With r2SCAN+rVV10, we obtain for the removal of one surface atom as GeCl2(g) on Ge(111):Cl with one Cl on every top-layer Ge atom, plus 6.4 adsorbed Cl per nm² (surface unit cell of 1.25 nm²) (remark: not checked against measurements; a rebuilt layer, which a real surface needn't reach; an upper bound) an E_removal (easiest site found, any ligands from the surface) of 0.88 eV.